DFT results

## InSbTe₂ [P4/mmm]
HSE06 hybrid DFT results
computed Eg^SOC: 0.00 eV

## Sr₄CoRe₂O₁₂ [R3̄m]
r2SCAN+U results
average cobalt spin moment with its induced spin polarisation included: 3 μ_B